amorphous InGaZnO4 generated with a cooling rate of 3 K/ps, O atom (bonded to 3 Ga and 1 Zn; 3.00 Å from the defect) at an O vacancy holding two H (charge 0; as two H on metals; the missing O was bonded to 2 In and 1 Ga; nearest metals Ga at 1.9 Å, In at 2.0 Å, In at 2.5 Å, Zn at 3.1 Å and Ga at 3.4 Å) by HSE06 on r²SCAN geometries (remark: such values missed their lab check; a learned potential made the glass) -> NQCC C_Q for ¹⁷O 3.02 MHz